At the r2SCAN level, polar orthorhombic (Pca21) Hf<sub>0.5</sub>Zr<sub>0.5</sub>O<sub>2</sub> with In on 12.5% of the cation sites and compensating vacancies on 3.12% of the O sites (no applied stress, random alloy modelled by one Hf<sub>14</sub>Zr<sub>14</sub>In<sub>4</sub>O<sub>62</sub> SQS, single-domain, axis convention: 1 the longest axis, 3 parallel to P on the fluorite-referenced branch) (remark: not checked against measurements) shows a 31 component of the piezoelectric strain tensor d of -1.6 pm/V, a 32 component of the piezoelectric strain tensor d of -3.3 pm/V, a 15 component of the piezoelectric strain tensor d of -0.3 pm/V and a 24 component of the piezoelectric strain tensor d of 9.2 pm/V.
At the RPBE//rev-vdW-DF2 level, the reaction Ru(Me-amd)* → Ru(CH3NC(CH2)NCH3)* + H* on Ru(10-11) (Me-amd: N,N'-dimethylacetamidinate) shows a reaction barrier measured from the adsorbed reactant of 0.39 eV.
At the r2SCAN level, an In atom (bonded to 5 O; 3.68 Å from the defect) at an O vacancy (charge +2; the missing O was bonded to 1 Ga and 3 Zn; nearest metals Zn at 1.8 Å, Ga at 2.0 Å, Zn at 2.8 Å, Zn at 2.8 Å and In at 3.5 Å) in low-density non-crystalline InGaZnO<sub>4</sub> (mass density 5.24 g/cm³) (remark: such values missed their lab check, which had only other elements; a learned potential made the glass; includes a lasting rearrangement of the glass; the sign means little, as η is near 1) shows a ¹¹⁵In NQCC (C_Q) of -131 MHz and an electric field gradient asymmetry parameter of 0.98.
According to HSE06 (partly with r2SCAN force constants) + T-matrix and Boltzmann transport, As on the Ge site (As<sub>Ge</sub>) in rutile germanium dioxide [No. 136] (charge state +1, free-carrier scattering neglected, defect concentration 1 × 10²⁰ cm⁻³) (remark: the same calculation in r2SCAN missed its lab check on dopants that give free carriers; the defect's scattering is probably a little low; the change in the bonds probably reaches beyond the atoms calculated) has a lattice thermal conductivity perpendicular to the c axis at 300 K of 41.7 W m-1 K-1 and a κ<sub>ph</sub>(300 K) along c of 68.2 W m-1 K-1.
According to RPBE at r2SCAN's lattice, a C–B defect pair (C<sub>i</sub>–B<sub>Si</sub>) in 4H-silicon carbide [No. 186] (4H polytype, charge +1, Cs symmetry, local vibrational mode: the highest of 5, shared by the defect's B and C) has a harm. freq. of 1361 cm⁻¹.
At the r2SCAN on r2SCAN+rVV10 geometries level, a Br atom (bonded to Ti; accepting 2 H bonds from N; one of 4 alike) of intact adsorbed TiBr4 on β-Si3N4(0001) with 6.0 NH2 and 6.0 NH per nm² (coverage 0.67 per nm²) shows an initial-state Bader charge of Br (no core hole) of -0.53 e and a difference between the highest and lowest initial-state Br 3d5/2 shifts of like atoms of 0.42 eV.
According to r2SCAN+rVV10, the reaction Zr-O + H2 → Zr-H + H-O of one molecule with one Zr-O bond in ZrO<sub>2</sub> (amorphous) (reactant geometry, molecule beside one Zr–O bond (2.07 Å) picked for low saddle-point energy, attacked Zr bound to 6 O, leaving O shared by 3 Zr, angles of 126° and 129° with this bond) (remark: a learned potential made the glass; other bonds change too) has a QTAIM charge of the attacked Zr center of 2.68 e, a net Bader charge on the departing O of -1.30 e, a Bader charge of the molecule's attacking hydrogen of -0.05 e and a Bader charge of the transferred hydrogen of 0.03 e.
According to LAK with a full core hole on r2SCAN geometries, an O atom (of a hydroxyl; neighbours Zn at 2.02 Å (which has 4 O), Zn at 2.09 Å (5 O), In at 2.17 Å (6 O); H at 0.996 Å; 1.0 Å from the defect) at interstitial H (charge +1; as a hydroxyl; nearest metals Zn at 2.4 Å, In at 2.6 Å, Zn at 2.6 Å, Ga at 2.7 Å and In at 2.8 Å) in non-crystalline In–Ga–Zn oxide with [In]:[Ga]:[Zn] = 2:1:1 (remark: such values missed their lab check; a learned potential made the glass; includes a lasting rearrangement of the glass) has a shift in the O K-edge absorption threshold with respect to the same atom without the defect of 1.94 eV and an O K-edge absorption centroid shift relative to the same atom without the defect of 1.22 eV.
At the rev-vdW-DF2 level, the band of the twist of CH2 bonded to C and Si (mixed with the rock of CH3 bonded to C; the higher in wavenumber of 2 such; one mode per cell) at the reacting site after the step O-H* + Si(nPr)Cl3 → O-Si(nPr)Cl2* + HCl on SiO<sub>2</sub>(101) (α-cristobalite, 4.9 single silanols/nm²) (1.6 nm² per periodic cell) (remark: not checked against measurements; the product may have lower forms) shows an out-of-plane IR intensity per cell of 0.4 km/mol.
At the r2SCAN+rVV10 level, 1,2,4-triazole adsorbed on diamond(100)-(2×1), with one H on each dimer atom (undissociated, 0.99 molecules/nm²) shows a Bader charge on the adsorbate (net, positive for electron loss) of 0.00 e and a change in vacuum level on adsorption of 0.05 eV.
At the r2SCAN+rVV10 level, Ni2Si [Pnma] shows a ΔV/V relative to rev-vdW-DF2, relaxed cells of -3.4 %.
According to r2SCAN-D4//ωB97X-D3(BJ), the gas-phase ion-pair formation e⁻ + SiH3(OtBu) → SiH2(OtBu)⁺ + H⁻ + e⁻ (remark: not checked against measurements) has a thermochemical onset at 0 K of 9.81 eV.
At the HSE06 (relaxed in HSE06) level, O interstitial in amorphous In-Ga-O (In:Ga = 1:2) (at a site where it rests at charge 0 as a peroxide ion, with O bonded to Ga at 1.97 Å, Ga at 1.99 Å, and O bonded to Ga at 2.13 Å, In at 2.23 Å, Fermi level at the conduction band minimum, against ½O2) (remark: a learned potential made the glass; not checked against measurements, and a related check on crystals missed; one site in one model) shows a formation energy of the defect in the 0 charge state of 1.14 eV, a formation energy of the defect in the -1 charge state of 0.64 eV and a formation energy of the defect in the -2 charge state of -0.91 eV.
According to r2SCAN, Ni_Al at the Σ5 (210)[001] STGB in L1₂ Al<sub>3</sub>Sc (substitutional at the most open Al site, one solute per 1.12 nm²) (remark: not checked against measurements) has a segregation energy relative to a substitutional site in bulk Al<sub>3</sub>Sc (negative = favorable segregation) of -0.96 eV.
According to HSE06, O interstitial impurity inside a free-standing trigonal-prismatic (2H) MoS<sub>2</sub> monolayer (remark: the same atoms are lower as another defect; such sites, shapes and spins missed their lab check) has a net spin polarization N_↑ − N_↓ in the -1 charge state of 1 μ_B, a minimum O–Mo distance for defect charge -1 of 1.94 Å and an O Bader charge, charge state -1 of -1.11 e.
According to r2SCAN, a monolayer of GeS isostructural with SnS (at +2% strain along the armchair axis with the other axis held, in a form with no polar shift, on the polar form's lattice) (remark: not checked against measurements) has an energy measured from that of the polar phase of 1126.99 meV per 4-atom cell.